Computed values

the reaction Si3H8* → SiH3SiH2SiH2* + H* on Ni/Si-terminated NiSi(111) precovered with 8.6 CO per nm², 1.16 nm² cell | r2SCAN+rVV10//rev-vdW-DF2 (remark: the same calculation in rev-vdW-DF2 missed its lab check on clean surfaces' barriers; the surface itself rearranges; the layer rearranges into a higher form than its reference, and a lower one may exist; the saddle is mainly another motion than the bond's breaking; it binds differently on the clean surface) | change in transition-state energy from the clean surface, with both energies relative to the gas 1.61 eV
the reaction TaCl* → Ta* + Cl* on Si-terminated TaSi2(10-12) precovered with 15.7 Si per nm², 1.53 nm² cell | RPBE//rev-vdW-DF2 (remark: the layer has a lower arrangement that the search missed; the surface itself rearranges; the layer rearranges into a higher form than its reference, and a lower one may exist; the layer is metastable; only an estimate, as no saddle converged; the top lies below the separated reactants or products) | change in transition-state energy from the clean surface, with both energies relative to the gas -1.44 eV
reaction Ru(C2H5)Cp(CO)2* → Ru(C2H5)(CO)2* + (Cp)* on Ru(10-15) precovered with 8.9 CO per nm², 1.69 nm² surface supercell | rev-vdW-DF2 (remark: this method missed its lab check on clean surfaces' barriers; the barrier may be far too high, as the path may not begin at the reactant's lowest pose; DFT didn't follow the whole path; it binds differently on the clean surface; the clean surface's value is doubtful) | change in transition-state energy from the clean surface, with both energies relative to the gas 1.57 eV
hydrogen loss from adsorbed (CH₃)₃CNH₂ ((CH₃)₃CNH₂* → CH₃C(CH₂)(CH₃)NH₂* + H*) on the Ir(111) slab carrying 1.9 preadsorbed C5H4Me groups per nm², 1.61 nm² surface supercell | RPBE//rev-vdW-DF2 (remark: the clean surface's cell may differ in width) | change in transition-state energy from the clean surface, with both energies relative to the gas 0.85 eV
the reaction Mo(C6H6)2* → Mo(cyclo[CCHCHCHCHCH])(C6H6)* + H* on Mo(321) precovered with 10.8 H per nm², 1.67 nm² cell | RPBE//rev-vdW-DF2 (remark: the clean surface was searched harder than the layer; it binds differently on the clean surface) | change in transition-state energy from the clean surface, with both energies relative to the gas 2.55 eV
RhCl(PF₃)₂* → Rh(PF₃)₂* + Cl* on Rh(211) already carrying 7.3 × 10¹⁴ CO/cm², 1.78 nm² surface supercell | RPBE//rev-vdW-DF2 (remark: the clean surface's value is doubtful) | change in transition-state energy from the clean surface, with both energies relative to the gas 1.98 eV
reaction Cu(Me-amd)* → Cu* + Me-amd* on Al-terminated θ-CuAl2(001) precovered with 16.4 H per nm², 1.46 nm² cell, Me-amd: N,N'-dimethylacetamidinate | RPBE//rev-vdW-DF2 (remark: the saddle has no imaginary mode on a rigid slab; the surface itself rearranges; the layer rearranges into a higher form than its reference, and a lower one may exist; the search may have missed a lower arrangement of the layer; may include a further rebuilding of the surface; the clean surface was searched harder than the layer) | change in transition-state energy from the clean surface, with both energies relative to the gas 0.61 eV
the reaction Ni(iPr-dad)2* → Ni(CH3CH(CH3)NCHCHNC(CH3)CH3)(iPr-dad)* + H* on Al/Ni-terminated NiAl(110) precovered with 21.9 Ni per nm², 1.64 nm² cell, iPr-dad: 1,4-diisopropyl-1,4-diazabutadiene | rev-vdW-DF2 (remark: this method missed its lab check on clean surfaces' barriers; it binds differently on the clean surface) | change in transition-state energy from the clean surface, with both energies relative to the gas -1.60 eV